Computed values

We ran r2SCAN+rVV10 on the FeBO3(10-14)/KI(100) interface and found that its ideal work of separation is 0.29 J m⁻², its smallest cross-interface atomic separation is 2.94 angstrom and its dipole-induced potential shift at the interface is 0.45 eV.
When the PtS(112)/AlNbO4(110) interface is calculated with r2SCAN+rVV10, the ideal work of separation is 0.84 J m⁻², the smallest cross-interface atomic separation is 2.09 angstrom and the dipole-induced potential shift at the interface is 0.70 eV.